Computed values

LiPdCuSn (F-43m)
functional: r2SCAN+rVV10
formation energy: -0.39 eV per atom

NaPtAsS2 (No. 36)
functional: rev-vdW-DF2
formation energy: -0.61 eV per atom

CsTaWN4 (No. 147)
functional: r2SCAN+rVV10
density: 6.61 g/cm³
energy above competing phases: 29 meV/atom
cohesive energy: 6.12 eV/atom

TaHS2 (P-62c)
functional: r2SCAN+rVV10
density: 6.48 g/cm³
energy above competing phases: 9 meV/atom
cohesive energy: 5.21 eV/atom